Within DFT (PBEsol), KAlSeS in C2 is found to have a harmonic mean of the directional hole effective masses of 1.236 mₑ, a max. Γ phonon freq. (computed cell) of 492.5 1/cm, a median optical transition energy of 6.460 eV and a ΔE_mix vs. C2/c KAlS2 and C2/c KAlSe2 of 3.755 meV per atom.
Within DFT (PBEsol), RbMgBi in P4/nmm, tetragonal is found to have a harmonic mean of the directional hole effective masses of 0.397 mₑ.
Within DFT (r2SCAN), CuAg3Ga2Al2Te8 in C2 is found to have a harmonic mean of the directional hole effective masses of 0.195 mₑ and a ΔE_mix vs. I-42m Cu2GaAlTe4 and I-42m Ag2GaAlTe4 of 5.244 meV per atom.
Within SOGGA11, Zn2SnGeAs4 in I-4, tetragonal is found to have a harmonic mean of the directional hole effective masses of 0.067 mₑ, a Hill-averaged shear modulus GH of 27.72 GPa, a VRH-averaged elastic modulus E of 72.90 GPa, a max. Γ phonon freq. (computed cell) of 264.3 1/cm, a ΔE_mix vs. I-42d ZnSnAs2 and I-42d ZnGeAs2 of 4.683 meV per atom and a Poisson's ratio from the Hill-averaged bulk and shear moduli of 0.315.